Calculated properties

ScRh4Si2(410) slab (Pnma, orthorhombic) by r²SCAN -> surface energy 1.93 J/m2
TiRhSn (F-43m), (331) surface by r²SCAN -> surface energy 1.33 J/m2